Simulation summary

formula; case; method; local spin population from Voronoi analysis [electrons]; atomic s spin population ρs (PAW sphere) [electrons]; site-projected net spin of p character (PAW sphere) [electrons]; integrated d spin density inside the atomic PAW sphere [electrons]
baddeleyite-type hafnium oxide; substitutional Ca on the Hf site next to substitutional C on the O site, charge 0, spin 1, on the O site with 3 Hf at a mean 2.08 Å, about C1 symmetry, nucleus: Hf with 6 O at 2.02 to 2.28 Å and 1 C at 2.51 Å, 2.51 Å from the atom with the most spin; HSE06; 0.080; 0.002; 0.005; 0.051